We ran RPBE at r²SCAN's lattice on Sc substituting for Hf paired with N substituting for O in ZrHfO$_4$ (Pc, #7) (C1-symmetry defect of charge 0 at a 3-fold coordinated oxygen site, polar orthorhombic structure with alternating (001) layers of hafnium and zirconium) and found that its N-O bond distance at the defect site is 1.528 Å.
When N substituting for O paired with Ga substituting for Al in α-Al$_2$O$_3$ (R$\bar{3}$c, #167) (charge state +2, C1 symmetry) is calculated with r2SCAN meta-GGA, the N-O bond distance at the defect site is 1.478 Å and the total spin moment m$_{spin}$ is 1 Bohr magnetons.
We ran RPBE at r²SCAN's lattice on Ge on In's site next to N on O's site in bixbyite In2O3 (Ia-3) (charge +3, C1 symmetry) and found that its N-O bond distance at the defect site is 1.359 Å.
When N on O's site in β-Ga2O3 (C2/m) (charge +1, at a 3-fold site of O, Cs symmetry) is calculated with HSE06 at r²SCAN's lattice, the N-O bond distance at the defect site is 1.515 Å.
We ran PBEsol at r²SCAN's lattice on Y substituting for Hf paired with N substituting for O in ferroelectric orthorhombic HfO$_2$ (q = 0, 3-coordinate O site, point group C1) and found that its N-O bond distance at the defect site is 1.524 Å.